r2SCAN+rVV10 gives SnIn3La3Te7 [R3] a low-frequency dielectric constant of 26.
r2SCAN+rVV10 gives BeF2 [P41212] a low-frequency dielectric constant of 3.
r2SCAN+rVV10 predicts that PbCsF3 [R3c] has a low-frequency dielectric constant of 12.
r²SCAN predicts that RuTeSe [P213] has a low-frequency dielectric constant of 22.
r2SCAN+rVV10 predicts that ZrNa2O3 [C2/m] has a low-frequency dielectric constant of 13.
r²SCAN gives AuCsF2 [P4/mmm] a low-frequency dielectric constant of 5.
r²SCAN predicts that Ti2HfS6 [P21/m] has a low-frequency dielectric constant of 79.
r²SCAN predicts that BiLaBaSeS3 [Pnma] has a low-frequency dielectric constant of 30.
r²SCAN predicts that VCd2BiO6 [Cmc21] has a low-frequency dielectric constant of 15.
r2SCAN+rVV10 gives ZrCl3 [C2/m] a low-frequency dielectric constant of 6.
r²SCAN predicts that CaNbO3(OH) [P21] has a low-frequency dielectric constant of 22.
r²SCAN predicts that CuThLiAs2 [P3m1] has a low-frequency dielectric constant of 23.
r²SCAN gives Ba2PdTiO6 [Fm-3m] a low-frequency dielectric constant of 111.
r2SCAN+rVV10 predicts that BaHfB2O6 [R-3] has a low-frequency dielectric constant of 13.
r²SCAN predicts that AlAsO4 [I41md] has a low-frequency dielectric constant of 14.
r²SCAN predicts that GaScO3 [P63/mmc] has a low-frequency dielectric constant of 23.
r²SCAN gives KLaBi2O6 [R3] a low-frequency dielectric constant of 26.
HSE06 predicts that CdCN2 [R-3m] has a low-frequency dielectric constant of 12.
r²SCAN predicts that Sc2MgO4 [Imma] has a low-frequency dielectric constant of 12.
r²SCAN gives FeVP [F-43m] a low-frequency dielectric constant of 46.
r2SCAN+D4 predicts that Te6O11Cl2 [P21] has a low-frequency dielectric constant of 18.
r²SCAN gives SrSiN2 [P21/c] a low-frequency dielectric constant of 14.
r2SCAN+rVV10 gives hexagonal BaI2 a low-frequency dielectric constant of 11.
r2SCAN+rVV10 gives YNa3Cl6 [R-3] a low-frequency dielectric constant of 5.